Task: estimate the rVV10 result for CIN (space group P4/nmm, no. 129).
Answer: min. optical phonon freq. at Γ (imag. as negative) 51.11 cm-1